DFT results

When KNa3Te2O6 [P-3] is calculated with SCAN, the volume is 16 Å³ per atom.
We ran PBE+D3(BJ) on the (111) ordered Mg0.25Cd0.75 surface [Pm-3m, #221] (10.3 Å thick film) and found that its work function is 3.9 eV.
When the V_Si^{0} defect (site 1 of 6) in ordered Sn0.2Ge0.2Si0.6 [R3m, #160] (periodic cell with 30 atoms) is calculated with DFT (r2SCAN), the density of states within about 0.4 eV of the Fermi level is 0.166 states/eV per atom.
When a slab cut parallel to the (110) plane of SiO2 (about 12 Å thick, with selenium in place of the outermost oxygen) is calculated with PBEsol+D3(BJ), the electron affinity is 4.1 eV.
When the (010) surface of Pb5S4Se [Immm] (5.9 Å film) is calculated with HSE06@PBE, the electron affinity is 2.7 eV.
We ran MACE-MPA-0+D3(BJ) (machine-learned potential) on the Ge_Si defect in sinoite (Si2N2O) (substituted fraction x = 1/12) and found that its substitution energy is 2.9 eV.
We ran DFT (r2SCAN) on the N_O defect (6-fold site) in MgNa6O4 [P6_3mc, #186] (substituted fraction x = 1/16) and found that its net spin moment of the cell is 1 μB and its largest spin moment on one atom is 0.658 μB.
When the (0001) surface of β-Ge3N4 [P63/m] (7.8 Å film) is calculated with DFT-PBE, the surface energy is 1.9 J/m².
When a nanosheet of TaS2 [R-3m, #166] (4-layer stack) is calculated with PBE+D3(BJ), the density of states within about 0.2 eV of the Fermi level is 0.482 states/eV per atom.
When the (100) Ta3Ga2 surface [P4/mbm, #127] (3.4 Å thick film) is calculated with DFT-PBEsol, the calculated band gap is 0.0 eV.
When the (10-10) TaYC2 surface [R-3m, #166] (5.6 Å thick film) is calculated with DFT (LDA), the work function is 4.1 eV.
We ran WC on MgGeTi2O6 [R3, #146] (remark: doubtful: it includes the strain energy of another functional's geometry) and found that its formation energy is -2.6 eV per atom.
When a (001) film of Ta2NbSi6 (about 13 Å thick ({0001} on the underlying hexagonal axes), with W for the outermost Ta) is calculated with DFT-PBE, the density of states within about 0.2 eV of the Fermi level is 0.472 states/eV per atom.
We ran DFT-PBEsol on Zn5S3Se2 [R3m] and found that its lattice constant a is 3.865 Å and its lattice constant c is 47.48 Å.
We ran DFT-PBEsol on AlB3SbAs3 [R3m, #160] and found that its density is 4.950 g/cm³, its mean distance to the nearest neighbour is 2.185 Å, its lattice constant a is 7.295 Å, its lattice constant c is 8.864 Å, its mean distance from Sb to its 4 nearest neighbours is 2.323 Å and its mean distance from As to its 4 nearest neighbours is 2.203 Å.
We ran WC on the (001) orthorhombic Ta3N5 surface (10.2 Å thick film) and found that its calculated smallest direct gap is 1.298 eV.
We ran DFT-PBE on the (110) Ba2Te3 surface [I4_1md, #109] (9.4 Å thick film) and found that its surface energy is 0.3 J/m².
We ran HSE06@PBE on the Cd_Zn^{0} defect in ordered Cd0.5Zn0.5Te [P3m1, #156] (periodic cell with 36 atoms) and found that its calculated widest gap near the Fermi level is 1.571 eV and its calculated gap between filled and empty levels is 1.571 eV.
We ran PET-MAD-S 1.6 (machine-learned potential) on the (100) ordered W0.5Mo0.5Si2 surface [C2/m, #12] (3.9 Å thick film) and found that its surface energy is 2.1 J/m².
We ran rev-vdW-DF2 on the V_Ta^{0} defect in TaWS4 [P-6m2, #187] (periodic cell with 24 atoms) and found that its density of states within about 0.4 eV of the Fermi level is 0.285 states/eV per atom.
We ran RPBE on the (10-10) dhcp Pd surface (4.7 Å thick film) and found that its work function is 5.0 eV. Experiment gives Pd (Fm-3m) a work function of 5.12 eV (given as minus the chemical potential of the bulk metal).
We ran MACE-MPA-0 (machine-learned potential) on SnZrGeSi3N8 [Pm, #6] and found that its shear modulus (Hill average) is 42.26 GPa, its Young's modulus (Hill average) is 112.4 GPa, its highest zone-centre vibration of the computed cell is 777.3 cm⁻¹, its energy of mixing from Sn2GeSi3N8 and Zr2GeSi3N8 in the Pm structure is 12.04 meV/atom, its Poisson's ratio (Hill average) is 0.330 and its longitudinal speed of sound in a polycrystal is 6.123 km/s.
When the Cs_K defect in AlKF4 [I-4m2, #119] (substituted fraction x = 1/8) is calculated with DFT-PBE, the calculated widest gap near the Fermi level is 6.421 eV and the calculated gap between filled and empty levels is 6.421 eV.
When ordered Zr0.5Ti0.5N [P4/mmm, #123] is calculated with DFT-PBE, the density of states within about 0.4 eV of the Fermi level is 0.394 states/eV per atom.
We ran rev-vdW-DF2 on a nanosheet of WNbS4 [Cm, #8] (1 layer thick) and found that its formation energy is -1.0 eV per atom.
We ran DFT (r2SCAN) on In2PSb [R-3m] and found that its density of states within about 0.2 eV of the Fermi level is 0.453 states/eV per atom and its mean Fermi velocity is 7.990 10⁵ m/s.
We ran DFT-PBE on a neutral Si vacancy (next to 2 Ge and 2 Si) in GeSi2 [C2/m] (36-atom cell) and found that its mean outward shift of the defect site's first shell of neighbours is -0.180 Å and its largest shift of a host atom is 0.220 Å.
We ran DFT-PBEsol on the Ta_Ti defect in Au2Ti [I4/mmm, #139] (20% Ta doping) and found that its density of states within about 0.4 eV of the Fermi level is 0.674 states/eV per atom, its spin polarisation near the Fermi level is 16.69 %, its net spin moment of the cell is 1.292 μB and its largest spin moment on one atom is 0.246 μB.
We ran DFT-PBE on Cd substituting for Ga in spinel ZnGa2O4 [Fd-3m] (1 in 8) (remark: doubtful: the moment doesn't fit the electron count, so bands are partly filled on this k-mesh) and found that its net spin moment of the cell is 0.882 μB and its largest spin moment on one atom is 0.109 μB.
When the (110) 3C-SiC surface [F-43m, #216] (20.0 Å thick hydrogen-passivated film) is calculated with DFT-PBEsol, the calculated smallest direct gap is 1.467 eV. When bulk SiC (3C, F-43m) is measured, the smallest direct gap is 6.0 eV (298 K).
We ran HSEsol on Al2GaSc2InN6 [Cm, #8] and found that its calculated band gap is 3.4 eV.
When SnSc2PbO6 [R3, #146] is calculated with SevenNet-0 (machine-learned potential), the volume is 13 Å³ per atom.